Within ωB97X-D3(BJ), the gas-phase ligand exchange ScCp2Cl + Zn(C2H5)2 → Sc(C2H5)Cp2 + Zn(C2H5)Cl is found to have a S(products) − S(reactants) at 298 K and 1 bar of -21.7 J/(mol K) and a ZPE correction to ΔH_rxn of -0.8 kJ/mol.